{"formula": "Cs₂TlVSe₄", "sg": "I4̄2m, #121", "xc": "DFT-PBEsol", "lowest Γ-point phonon frequency excluding acoustic modes (imaginary reported as negative) [1/cm]": 31.54}
{"formula": "AgCu2Al4", "sg": "R-3m", "xc": "PET-OMAD-S (machine-learned potential)", "lowest Γ-point phonon frequency excluding acoustic modes (imaginary reported as negative) [1/cm]": 53.95}
{"formula": "Zr5Se4", "sg": "I4/m", "xc": "DFT-PBEsol", "lowest Γ-point phonon frequency excluding acoustic modes (imaginary reported as negative) [1/cm]": 87.45}
{"formula": "Mg3VRh4", "sg": "P4/mmm", "xc": "PET-OMat-S (machine-learned potential)", "lowest Γ-point phonon frequency excluding acoustic modes (imaginary reported as negative) [1/cm]": 78.13}
{"formula": "ZrV2B2", "sg": "I4/mmm", "xc": "DFT-PBEsol", "lowest Γ-point phonon frequency excluding acoustic modes (imaginary reported as negative) [1/cm]": 216.1}
{"formula": "Pd₆Ge₂As", "sg": "P6̄2m, #189", "xc": "DFT-PBEsol", "lowest Γ-point phonon frequency excluding acoustic modes (imaginary reported as negative) [1/cm]": 67.72}
{"formula": "YFeF₆", "sg": "C2/m, #12", "xc": "SevenNet-0 (machine-learned potential)", "lowest Γ-point phonon frequency excluding acoustic modes (imaginary reported as negative) [1/cm]": 66.38}
{"formula": "TaWMoSi6", "sg": "I4mm", "xc": "PET-MAD-S 1.6 (machine-learned potential)", "lowest Γ-point phonon frequency excluding acoustic modes (imaginary reported as negative) [1/cm]": 112.4}
{"formula": "ZrNbSn", "sg": "I4/mmm, #139", "xc": "MACE-MPA-0 (machine-learned potential)", "lowest Γ-point phonon frequency excluding acoustic modes (imaginary reported as negative) [1/cm]": 75.28}
{"formula": "PtPd₃P", "sg": "C2/m, #12", "xc": "DFT-PBEsol", "lowest Γ-point phonon frequency excluding acoustic modes (imaginary reported as negative) [1/cm]": 45.51}
{"formula": "SrCa₂O₃", "sg": "P3̄m1, #164", "xc": "DFT-PBEsol", "lowest Γ-point phonon frequency excluding acoustic modes (imaginary reported as negative) [1/cm]": 118.5, "mean electronic dielectric constant ε_∞": 3.886, "static refractive index n(0) averaged over directions": 1.971, "linear birefringence (e-ray index minus o-ray index)": 0.002}
{"formula": "Ti₆CSb₂", "sg": "Fm3̄m, #225", "xc": "PET-OMat-S (machine-learned potential)", "lowest Γ-point phonon frequency excluding acoustic modes (imaginary reported as negative) [1/cm]": 86.61}
{"formula": "V3PO7", "sg": "R3m", "xc": "SevenNet-l3i5 (machine-learned potential)", "lowest Γ-point phonon frequency excluding acoustic modes (imaginary reported as negative) [1/cm]": -66.77}
{"formula": "VW8Mo4", "sg": "R-3m", "xc": "DFT-PBEsol", "lowest Γ-point phonon frequency excluding acoustic modes (imaginary reported as negative) [1/cm]": 81.83}
{"formula": "Nb2WMo8", "sg": "C2/m", "xc": "MACE-MPA-0 (machine-learned potential)", "lowest Γ-point phonon frequency excluding acoustic modes (imaginary reported as negative) [1/cm]": 107.5}
{"formula": "LaPt₄Zn₂Al", "sg": "R3̄m, #166", "xc": "PET-MAD-S 1.6 (machine-learned potential)", "lowest Γ-point phonon frequency excluding acoustic modes (imaginary reported as negative) [1/cm]": 60.85}
{"formula": "SrLa4Te5", "sg": "I4/mmm", "xc": "DFT-PBEsol", "lowest Γ-point phonon frequency excluding acoustic modes (imaginary reported as negative) [1/cm]": 24.84}
{"formula": "Mn2Ni4Zn3", "sg": "C2/m", "xc": "MACE-MPA-0 (machine-learned potential)", "lowest Γ-point phonon frequency excluding acoustic modes (imaginary reported as negative) [1/cm]": 99.97}
{"formula": "TiNb₂Mo₃", "sg": "P4/mmm, #123", "xc": "DFT-PBEsol", "lowest Γ-point phonon frequency excluding acoustic modes (imaginary reported as negative) [1/cm]": 64.47}
{"formula": "AlB₃P₂As₂", "sg": "P3m1, #156", "xc": "MACE-MPA-0 (machine-learned potential)", "remark": "doubtful: it relaxed to a cell whose proportions differ from the given one's by over 8%", "lowest Γ-point phonon frequency excluding acoustic modes (imaginary reported as negative) [1/cm]": 60.31}
{"formula": "LaZrPd₂", "sg": "P4/mmm, #123", "xc": "DFT-PBEsol", "lowest Γ-point phonon frequency excluding acoustic modes (imaginary reported as negative) [1/cm]": 59.66}
{"formula": "Ca₆PdBi₂", "sg": "P6̄2m, #189", "xc": "DFT-PBEsol", "lowest Γ-point phonon frequency excluding acoustic modes (imaginary reported as negative) [1/cm]": 52.81}
{"formula": "Mn₅Co", "sg": "Cmmm, #65", "xc": "MEAM (force field)", "lowest Γ-point phonon frequency excluding acoustic modes (imaginary reported as negative) [1/cm]": 127.9}
{"formula": "FrGaP", "sg": "Immm, #71", "xc": "DFT-PBEsol", "lowest Γ-point phonon frequency excluding acoustic modes (imaginary reported as negative) [1/cm]": 32.99}
{"formula": "TaW₂B₄", "sg": "Immm, #71", "xc": "DFT-PBEsol", "lowest Γ-point phonon frequency excluding acoustic modes (imaginary reported as negative) [1/cm]": 131.2}
{"formula": "Nb₂Mo₂CN₃", "sg": "P2/m, #10", "xc": "PET-MAD-S 1.6 (machine-learned potential)", "lowest Γ-point phonon frequency excluding acoustic modes (imaginary reported as negative) [1/cm]": 124.6}
{"formula": "Ti₆In₂O", "sg": "P3̄m1, #164", "xc": "DFT-PBEsol", "lowest Γ-point phonon frequency excluding acoustic modes (imaginary reported as negative) [1/cm]": 71.54}
{"formula": "W₄Mo₃", "sg": "C2/m, #12", "xc": "EAM (force field)", "lowest Γ-point phonon frequency excluding acoustic modes (imaginary reported as negative) [1/cm]": 135.8}
{"formula": "TiPdZn2", "sg": "F-43m", "xc": "DFT-PBEsol", "lowest Γ-point phonon frequency excluding acoustic modes (imaginary reported as negative) [1/cm]": 132.9}
{"formula": "Nb6CN2", "sg": "P-31m", "xc": "DFT-PBEsol", "lowest Γ-point phonon frequency excluding acoustic modes (imaginary reported as negative) [1/cm]": 158.0}
{"formula": "PdNi4S8", "sg": "F-43m", "xc": "DFT-PBEsol", "lowest Γ-point phonon frequency excluding acoustic modes (imaginary reported as negative) [1/cm]": 115.7}
{"formula": "Hf₅In", "sg": "P6̄2m, #189", "xc": "DFT-PBEsol", "lowest Γ-point phonon frequency excluding acoustic modes (imaginary reported as negative) [1/cm]": 75.56}